First-principles data

Crystal	Space group	Method	Lowest zone-center optical phonon frequency (negative if imaginary) [cm-1]
BaSr2Sb2	P-3m1, no. 164	PBEsol+D3	73.45